Q: What does HSE06 give for interstitial O near the SiO2/Si0.75Ge0.25(001) interface, with the Si0.75Ge0.25 strained to Si (1.8-Å depth in Si0.75Ge0.25 relative to interface 1, 2 Si first neighbours at q = 0 versus 2 at q = -2) (remark: one site in one model; one charge is only metastable; the defect moves or rebonds away from this site; its depth differs with its charge; this method missed its lab check; includes rebonding)?
A: The mass-weighted displacement ΔQ between the charge states (0/-2) is 10.7 amu^½ Å.